Computed values

* IrAgSn4 (P4/mmm): HSE06 volume per atom 23 A^3/atom
* C₄Cr₂MoSi (No. 156): PBEsol volume per atom 11 A^3/atom